Calculated properties

Calculations on TlLi$_2$CuS$_2$ (P$\bar{6}$m2, no. 187) with DFT (PBEsol) yield a formation energy per atom of -0.3 eV per atom.
Calculations on In$_4$PAsSb$_2$ (P3m1, no. 156) with DFT (PBEsol) yield a formation energy per atom of -0.1 eV per atom.